Calculated properties

r2SCAN with HSE06 band edges predicts that Li_{Zn} in wurtz-kesterite Li₂ZnSnSe₄ has a no. of unpaired e⁻ (charge +1) of 0.00, a no. of unpaired e⁻ (charge 0) of 1 and a no. of unpaired e⁻ (charge -1) of 0.00.
DFT (r2SCAN) predicts that the (101) facet of tetragonal Ti₈N₅ in P4̄m2 (half a plane of Ti termination above Ti₂N₂ and, on the other side, half a plane of Ti termination above Ti₂N) has an avg. surface energy γs of 2.47 J/m^2 and an average tensile surface stress (τ11 + τ22)/2 of 1.8 N/m.
hybrid DFT (HSE06) gives Bi_{Pb} in rock salt PbTe in Fm3̄m (remark: further charges may be stable) an ε(+1/0) − Ev of 1.15 eV and a donor ionization energy (+1/0) of 0.00 eV.
DFT (r2SCAN) predicts that the (001) facet of tetragonal CdBeS₂ in I4̄2d (Be (out of CdBe) termination above 2 S, from the bulk band edges) has a CBM depth below vacuum of 3.33 eV.
DFT (r2SCAN) gives the (101) facet of MoSi2-type Ti₂Zn in I4/mmm (half a plane of Zn termination above Ti) a directionally averaged tensile surface stress of 2.3 N/m.
r2SCAN with HSE06 band edges predicts that F on O's site in SrY2Si3O10 in P-1 (site 2i at 0.03 0.71 0.04) has a ZPL position for hole capture by a center of charge -1 of 5.17 eV, a dFC (hole capture, initial charge state -1) of 2.24 eV, a ⟨ħω⟩ (h⁺ capture, initial q = -1) of 58 meV, a lower bound on the electron–phonon coupling strength (Huang–Rhys S) for hole capture at defect charge -1 of 38.5, a classical NMP hole-capture barrier (initial charge state -1) of 0.96 eV and a photoluminescence peak energy for radiative recombination of a valence-band hole with the defect in charge state -1 of 2.93 eV.
r2SCAN with HSE06 band edges predicts that Mn on Li's site in LiGeBO4 in I-4 has an ε(+2/+1) − Ev of 1.51 eV, an Ec − ε(+2/+1) of 5.28 eV, an ε(+1/-1) − Ev of 5.15 eV and an Ec − ε(+1/-1) of 1.63 eV.
r2SCAN+rVV10 with HSE06 band edges predicts that Teᵢ in cubic Mg₃CdTe₄ in P4̄3m has a ZPL (e⁻ capture at q = +2) of 2.05 eV, a lattice reorganization energy λ (e⁻ capture, initial q = +2) of 1.16 eV, an emission maximum assuming radiative electron capture by a center of charge +2 of 0.89 eV and an emission FWHM at 300 K for electron capture in charge state +2 of 0.58 eV.
DFT (r2SCAN) predicts that the (001) facet of tetragonal Y₅Ga₃ in P4/ncc (Ga termination above 4 Y) has a WF of 3.84 eV.
r2SCAN with HSE06 band edges predicts that a vanadium substitutional on gallium in orthorhombic BaNdGaO₄ in P2₁2₁2₁ (in the growth that favours it most) has a formation energy E_f of the defect with charge +2 for a Fermi level at the top of the valence band of -5.31 eV, a formation energy E_f of the defect with charge +1 for a Fermi level at the top of the valence band of -2.54 eV, a formation energy E_f of the defect with charge 0 for a Fermi level at the top of the valence band of 1.10 eV, a formation energy E_f of the defect with charge -1 for a Fermi level at the top of the valence band of 5.93 eV, a formation energy E_f of the defect with charge -2 for a Fermi level at the top of the valence band of 10.15 eV and a formation energy E_f of the defect with charge -3 for a Fermi level at the top of the valence band of 14.81 eV.
hybrid DFT (HSE06) gives the (103) facet of monoclinic Ge₄SeS₃ in Pm (Ge termination above half a plane of S, GeSe (out of GeSeS) and Ge, from the bulk band edges) a CBM depth below vacuum of 3.77 eV.
DFT (r2SCAN) predicts that a random alloy of Ni₂.₂₅Co₀.₇₅B in Pnma has a site-averaged size of the atomic-sphere spin moment on cobalt of 1.57 Bohr magnetons and a site-averaged size of the atomic-sphere spin moment on nickel of 0.16 Bohr magnetons.
hybrid DFT (HSE06) gives V_{O} in orthorhombic LaInO₃ (site 4c at 0.46 0.25 0.61) (remark: further charges may be stable) an ε(+2/+1) − Ev of 2.76 eV, an Ec − ε(+2/+1) of 1.55 eV, an ε(+1/0) − Ev of 2.83 eV and a donor ionization energy (+1/0) of 1.47 eV.
hybrid DFT (HSE06) predicts that the (Sn_{Ge} + S_{Ge}) complex in diamond-cubic Ge has a M_tot (q = +2) of 0 Bohr magnetons, a M_tot (q = +1) of 1 Bohr magnetons and a M_tot (q = 0) of 0 Bohr magnetons.
r2SCAN+rVV10 with HSE06 band edges predicts that Cl_{S} in 1T-ZrS₂ (in the growth that favours it most) (remark: further charges may be stable) has a formation energy E_f of the defect with charge +1 for a Fermi level at the top of the valence band of -1.24 eV and a formation energy E_f of the defect with charge 0 for a Fermi level at the top of the valence band of 0.41 eV.
DD-RSH-CAM predicts that a vanadium substitutional on yttrium in monoclinic Cs₃Y(PO₄)₂ in P2₁ (site 2a at 0.16 0.15 0.66) has an ε(-1/-2) − Ev of 8.53 eV and an Ec − ε(-1/-2) of 0.29 eV.
DFT (r2SCAN) predicts that the (101̄0) facet of hexagonal YPt₂Sn in P6₃/mmc (YPt₂ termination above YPt₂ and, on the other side, 2 Sn termination above YPt₂) has an avg. surface energy γs of 1.43 J/m^2 and an average tensile surface stress (τ11 + τ22)/2 of 1.4 N/m.
hybrid DFT (HSE06) predicts that the (Zr_{In} + Sn_{In}) complex in bixbyite In₂O₃ in Ia3̄ has a complex binding energy (> 0 is attractive) for Fermi level at the host's own trapped hole's level of -0.32 eV, a complex binding energy (> 0 is attractive) for EF = Ev + Eg/2 of -0.32 eV, a complex binding energy (> 0 is attractive) for n-type limit, EF = Ec of -0.32 eV and a complex binding energy (> 0 is attractive) for neutral defects of -0.32 eV.
hybrid DFT (HSE06) gives the (110) facet of diopside (CaMgSi₂O₆) (O termination above Mg, from the bulk band edges) a valence band maximum below the vacuum level of 8.55 eV.
r2SCAN with HSE06 band edges predicts that Eu_{Sn} in tetragonal Be₂SnSiAs₄ in I4̄ (in the growth that favours it most) has a defect formation energy E^f for a mid-gap Fermi level of 2.57 eV.
r2SCAN+rVV10 gives triclinic AgVP₂Se₆ in P1 a net magnetic moment of the monolayer of 2 μB per formula unit, a single-layer thickness (outermost atoms, center to center) of 3.52 Å, a lattice strain on going from bulk to free-standing monolayer of 0.0 %, an interlayer d-spacing of the bulk of 6.72 Å and a nearest atom-pair distance across the interlayer gap of 3.80 Å.
r2SCAN+U predicts that the (011̄) facet of triclinic Mn(PO₄)F in P1̄ (half a plane of O termination above P, half a plane of O and 2 O, from the bulk band edges) has a CBM depth below vacuum of 7.65 eV.
r2SCAN with HSE06 band edges gives S_{B} in orthorhombic AgHg₂BS₄ in Pmn2₁ (remark: further charges may be stable) a no. of unpaired e⁻ (charge +3) of 0.00, a no. of unpaired e⁻ (charge +1) of 0.00, a no. of unpaired e⁻ (charge 0) of 1 and a no. of unpaired e⁻ (charge -1) of 0.00.
r2SCAN+rVV10 predicts that Ag2InAlTe4 in I-4 has an Al–Te nearest-neighbor distance of 2.63 Å, an Ag–Te nearest-neighbor distance of 2.77 Å and an In–Te nearest-neighbor distance of 2.80 Å.